According to r2SCAN+rVV10, Zr3Se4 (P63/m) has a bulk modulus B_0 of 64 GPa.